crystal	system	method	remark	nuclear quadrupole coupling constant C_Q of ⁶⁷Zn [MHz]
amorphous Ga-Zn oxide (Ga:Zn = 2:1)	Zn atom (bonded to 3 O at 1.91 to 1.96 Å), defect-free, quenched sample 4	HSE06 on r2SCAN geometries	such values missed their lab check; a learned potential made the glass	43.9